Calculated properties

## W2Ni7Pd (C2/m)
r²SCAN results
shear modulus μ: 99 GPa
modulus of elasticity: 263 GPa

## trigonal Co$_2$Pt$_9$ (No. 164)
r²SCAN results
shear modulus μ: 66 GPa
modulus of elasticity: 181 GPa